DFT results

HfBr4 (C2/c, monoclinic) was studied in rev-vdW-DF2 (remark: has imaginary modes), where its relative energy of a competing P2/c phase (this structure = 0) equals 0.000 eV per atom. HfI4 (C2/c, monoclinic) was studied in rev-vdW-DF2 (remark: has imaginary modes), where its relative energy of a competing P2/c phase (this structure = 0) equals 0.001 eV per atom.